Computed values

ordered Sn0.125Ge0.875Se0.125Te0.875 (space group P1)
functional: hybrid DFT (HSE06)
calculated widest gap near the Fermi level: 0.293 eV
calculated gap between filled and empty levels: 0.293 eV

HfZrTiS6 (space group Cm), two-dimensional structure, 1 ML
functional: optB88-vdW
ionization energy: 6.6 eV

ordered Mg0.4Cd0.6S0.2Se0.8 (space group R3m)
functional: DFT-PBEsol
bulk modulus: 51 GPa

Ru5Pt7 (space group Cm), neutral C interstitial defect, 36-atom cell, Pt-rich growth conditions
functional: DFT-PBEsol
formation energy: 1.6 eV

Mg4CuIn (space group C2/c), substitutional Zn impurity at the Mg site (13-fold site), site fraction 1/16
functional: optB88-vdW
density of states within about 0.4 eV of the Fermi level: 0.368 states/eV per atom

PdNi3Se6 (space group R3), neutral Ni vacancy (site 2 of 3), 30 atoms/cell
functional: HSEsol
density of states within about 0.4 eV of the Fermi level: 0.429 states/eV per atom

Ti2MoAl (110) surface (space group P4/mmm), d_slab = 13.7 Å
functional: hybrid DFT (HSE06)
density of states within about 0.2 eV of the Fermi level: 0.651 states/eV per atom

HfAuAl (space group P-6m2), neutral Al-on-Au antisite, 36-atom cell
functional: hybrid DFT (HSE06)
density of states within about 0.4 eV of the Fermi level: 0.354 states/eV per atom

Ti5NbC3 (space group C2/m), substitutional Ag impurity at the Ti site (site 2 of 4), site fraction 1/20
functional: DFT (r2SCAN)
lattice constant a: 9.551 Å
lattice constant b: 7.102 Å
lattice constant c: 7.850 Å
mean distance from the doped site to its 3 nearest neighbours: 2.252 Å
change in volume per atom: 0.357 %

TaPt8 (001) surface (space group I4/mmm), d_slab = 3.9 Å
functional: hybrid DFT (HSE06)
work function: 5.5 eV

Hf4CoAg (110) surface (space group P4/mmm), d_slab = 8.9 Å
functional: DFT (r2SCAN)
remark: doubtful
work function: 4.0 eV

YIrZn (space group P31m), neutral Y self-interstitial, 27-atom supercell, referenced to the pure elements
functional: DFT (r2SCAN)
remark: doubtful: a label or description may not fit the structure that was computed
formation energy: 2.4 eV

GaAlBN3 (space group Cmc21), neutral Al-on-Ga antisite, 24 atoms/cell
functional: DFT (r2SCAN)
calculated widest gap near the Fermi level: 4.352 eV
calculated gap between filled and empty levels: 4.352 eV

K2CuBr3 (space group Pnma)
functional: r²SCANh
calculated widest gap near the Fermi level: 3.299 eV
calculated gap between filled and empty levels: 3.299 eV

Si6Ge5S (space group Cm), near configuration
functional: DFT (r2SCAN)
shortest distance between the two S atoms: 3.139 Å

WSnS3Se (110) surface (space group Imm2), d_slab = 10.2 Å
functional: DFT (r2SCAN)
surface energy: 0.3 J/m²